Calculated properties

formula  space group  functional  electron occupation of the 3d subshell per scandium atom  DOS-weighted average of E − E<sub>F</sub> over occupied Sc 3d states [eV]  electron occupation of the 4s subshell per gallium atom  DOS-weighted average of E − E<sub>F</sub> over occupied Ga 4s states [eV]  electron occupation of the 4p subshell per gallium atom  DOS-weighted average of E − E<sub>F</sub> over occupied Ga 4p states [eV]
Al6 Ga1 Sc1  Cmmm  r2SCAN  2.2  -1.99  1.1  -6.26  2.2  -4.04